Calculated properties

compound	symmetry	functional	average volume per atom [Å^3/atom]
Ti2RuAl5	Cmmm	r2SCAN	15.0
Lu$_2$O$_5$Ti	Cmcm	r2SCAN	13.9
V4NiZn	P4/mmm	HSE06	12.7
Cr$_4$N	Cmmm	MACE-MPA-0 (machine-learned potential)	10.4